1. B1 VC: DFT (LDA) density of states within about 0.2 eV of the Fermi energy 0.533 states/eV per atom, average electron speed at the Fermi level 4.870 10⁵ m/s, polycrystalline shear modulus in the Voigt-Reuss-Hill approximation 231.8 GPa, Hill Young's modulus EH 566.3 GPa, elastic stiffness coefficient c11 727.0 GPa, elastic stiffness coefficient c12 145.1 GPa [lab value: shear modulus 159 GPa, Young's modulus 430 GPa (cubic)]
2. La5Sb3 (P63/mcm), on the lattice of La5Pb3: DFT (LDA) density of states within about 0.4 eV of the Fermi energy 1.029 states/eV per atom
3. Ni6CSn2 (P-62m): DFT-PBE mass density 8.843 g/cc, mean distance to the closest neighbouring atom 2.276 Å, a 6.582 Å, cell length c 3.011 Å, average distance from the C site to its 9 nearest neighbors 2.156 Å
4. Cu2Ru4Ta3Ti3 (P-3m1), -1.2% biaxial strain in the (0001) plane: DFT-PBE average volume per atom 15.0 Å^3/atom
5. Hf4Co4Si7 (I4/mmm): DFT-PBEsol a 12.74 Å, cell length c 4.988 Å, mass density 9.405 g/cc, mean distance to the closest neighbouring atom 2.448 Å, shortest Hf nearest-neighbour distance 2.685 Å, longest Hf bond length in the first coordination shell 3.504 Å [lab value: a = 12.73, c = 5.02 Å (Co4Zr4Ge7 type)]
6. VMo3S8 (P-6m2): PBE+D3(BJ) (remark: doubtful) density of states within about 0.4 eV of the Fermi energy 0.210 states/eV per atom
7. Na2TeO3 (Pma2): rev-vdW-DF2 mass density 3.850 g/cc, mean distance to the closest neighbouring atom 2.042 Å, a 10.62 Å, lattice constant b 4.841 Å, cell length c 3.718 Å, average distance from the Na site to its 6 nearest neighbors 2.559 Å
8. Ca2TeSe (P4/mmm): hybrid DFT (HSE06) (remark: doubtful: it includes the strain energy of another functional's geometry) energy relative to the ordered P4/nmm structure 2.223 meV/atom
9. MoSn2Se6 (C2/m): rVV10 (remark: not the ground state) calculated band gap 0.00 eV
10. CrSb3Fe2O9 (C2/m): PBE+U ΔEf -1.75 eV per atom
11. Ti4Cu5Ni (P4/mmm): DFT-PBEsol calculated band gap 0.00 eV
12. CdZn5S5Se (P3m1), -2% biaxial strain in the (11-20) plane: DFT-PBE a 3.889 Å, cell length c 19.00 Å, mass density 4.443 g/cc, mean distance to the closest neighbouring atom 2.356 Å, shortest Se nearest-neighbour distance 2.421 Å, longest Se bond length in the first coordination shell 2.447 Å